Calculated properties

Q: What does r2SCAN+rVV10 give for (Sr, Mo)-codoped t-HfO₂ (P42/nmc) with dopants on 6.25% and 6.25% of cation sites, respectively (fully relaxed, single Hf₂₈Sr₂Mo₂O₆₄ SQS) (remark: the tetragonal cell is distorted, and is tetragonal only on average)?
A: The average Born effective charge of Sr is 2.61 e, the average Born effective charge of Hf is 5.28 e, the average Born effective charge of Mo is 5.86 e and the average Born effective charge of O is -2.57 e.